First-principles data

Y2NiIn (P4/mmm), (110) surface plane, 12.0 Å thick / DFT-HSE06 / vacuum work function: 3.3 eV
Hf2Ti2C3N (R-3m), neutral hafnium vacancy (V_{Hf}), periodic cell with 32 atoms / DFT-r2SCAN / avg. 1NN radial relaxation around the defect (+ outward, − inward): 0.075 Å / maximum atomic displacement in the host lattice: 0.085 Å